crystal, symmetry, system, method, remark, result
Ba3 Bi1 C4 Cs4 F3 O12 Se1, Pm, -, rev-vdW-DF2, -, calculated density 4.51 g/cm³; E_hull (compound itself excluded from the hull) 35 meV/atom
Al1 Ir1 Mg1 S4, Imma, -, DFT (r2SCAN), -, total magnetic moment per atom 0.00 μB per atom
In1 P1 S3 Zn3, R3m, temperature: 300, r²SCAN+rVV10, -, "phonon thermal conductivity κph in the direction where it is highest, from the Boltzmann equation with r2SCAN at 300 K 18.74 W/(m·K); average lattice thermal conductivity κL at 300 K without isotope scattering (Boltzmann transport equation, r2SCAN) 18.56 W/(m·K); four-phonon (4ph) share of scattering among the phonons responsible for heat transport at 300 K from the Peierls–Boltzmann equation in r2SCAN 14.0 %; r2SCAN BTE mean free path Λ50 at 50% thermal conductivity accumulation at 300 K 295.9 nm; a-axis lattice thermal conductivity at 300 K (r2SCAN, phonon BTE) 17.74 W/(m·K); κph(300 K) parallel to b from the Peierls–Boltzmann equation at the r²SCAN level 17.74 W/(m·K)"
Ti3TeO8, P2/c, -, hybrid DFT (HSE06), without LO-TO splitting, ω_max(Γ) 846 cm-1
In2 Mg2 S4 Se1, P-3m1, -, hybrid DFT (HSE06), -, HSE06 Fermi surface complexity factor for electrons 0.9; HSE06 electron effective mass along the lightest direction 0.20 m0; HSE06 electron effective mass along the heaviest direction 0.25 m0; smallest HSE06 direct gap between the first and second conduction bands near the band edge 0.72 eV; assured n-type complexity factor calculated with the HSE06 hybrid functional 0.9; assured conduction-band density of states effective mass at the HSE06 level 0.21 m0
Tc5Si3, I4/mcm, -, "phonons alone in r²SCAN, at 300 K", -, electron MFP at 300 K from r²SCAN 1.1 nm
spinel LiNi2O4, -, "double counting: following, bands: r2scan, kelvin: 600, wavelength: 5000", "r²SCAN+DMFT at 600 K with no U on the anions, paramagnetic, from the conductivity under 0.5 eV", -, "ħω_p (DMFT, σ(ω) integrated from 0 to 0.5 eV) 2.70 eV"
Al4 O11 Y4, P1, (112) surface, DFT (r2SCAN), may be polar, surface energy σ 1.57 J m⁻²
F6 Ge1 In1, R-3, (2-1-13) surface, r²SCAN+rVV10, perhaps lowered by a distortion, surface energy σ 0.05 J m⁻²
Mg2ZnAs2, I41/acd, (110) surface, DFT (r2SCAN), -, surface energy σ 0.55 J m⁻²
KCaLa(O2)F4, Cm, -, DFT (PBEsol), -, formation energy -3.11 eV atom⁻¹
Ga1 I2 Si1 Y2, P3m1, (0001) surface, DFT (r2SCAN), -, surface energy σ 0.02 J m⁻²
Li7AlGe2P6, P1, -, r²SCANh, -, calculated density 2.41 g/cm³; E_hull (compound itself excluded from the hull) 61 meV/atom
Co2Be6B, P-62m, -, DFT (r2SCAN), the magnetic order is undecided, largest atomic magnetic moment 1.12 μB; magnetization 0.00 T; magnitude of the spin polarization at the Fermi level 0.00 %; min(E_non-FM) − EFM 0.0 meV per magnetic atom
F6 Sn1 Ti1, P1, -, DFT (r2SCAN), -, "max. k_t² 23.6 %; maximum longitudinal piezoelectric coefficient d33 54.7 pC/N; maximum longitudinal piezoelectric constant e33 1.23 C/m2; maximum effective transverse piezoelectric coefficient e31,f 0.79 C/m2; maximum longitudinal piezoelectric voltage coefficient 275.8 mV m/N; highest thin-film figure of merit for energy harvesting (e31,f²/ε) 2.5 GPa"
Ag1 Na2 P1 S4, P21, -, "r²SCAN with the gap of HSE06, with independent particles", -, imaginary part of the film's refractive index at 193 nm 1.34; film RI at 193 nm 2.35